| crystal | symmetry | case | functional | remark | result |
|---|---|---|---|---|---|
| Ni2Sc2Ge | Immm, #71 | under biaxial strain of +1% in the (010) plane | DFT (r2SCAN) | - | frequency of the lowest Γ-point optical mode (negative values denote imaginary frequencies) 119.9 cm-1 |
| PoAlGaO4 | I-4m2, #119 | - | DFT (PBEsol) | - | harmonic mean of the directional hole effective masses 1.296 m₀; G_VRH 20.99 GPa; modulus of elasticity (Hill average) 58.54 GPa; Poisson's ratio (Voigt–Reuss–Hill average) 0.395 |
| Zn2PtBaGe | I4mm, #107 | - | HSEsol | - | mean density of states in a window of roughly ±0.2 eV centred on EF 0.351 states/eV per atom |
| AlPtPd2 | P4/mmm, #123 | - | DFT (r2SCAN) | - | ab-plane electron-phonon resistivity at room temperature 5.118 uOhm cm; phonon-limited resistivity along the c axis at room temperature 9.164 uOhm cm; λep 0.238; electron MFP at room temperature 15.14 nm |
| D019 GaFe3 | - | under biaxial strain of +0.8% in the (10-10) plane | hybrid DFT (HSE06) | doubtful | E_strained − E_unstrained 1.263 meV/atom; average in-plane stress (σxx + σyy)/2 (tensile > 0) 1.634 GPa |
| Au | Fm-3m | - | HSEsol | - | mean density of states in a window of roughly ±0.4 eV centred on EF 0.235 states/eV per atom |
| chalcopyrite magnesium silicon phosphide | - | under +2.25% shear between [100] and [001] | DFT (r2SCAN) | - | average nearest-neighbor distance 2.321 Å; shortest center-to-vertex distance in the Si coordination polyhedron 2.246 Å; longest center-to-vertex distance in the Si coordination polyhedron 2.261 Å |
| Zn2Cu2Ca3P4 | P-3m1, #164 | under uniaxial strain of -4.5% in the [0001] direction, other dimensions fixed | PET-MAD-S 1.6 (machine-learned potential) | - | E_strained − E_unstrained 13.54 meV/atom; uniaxial stress σ (positive in tension) -5.314 GPa |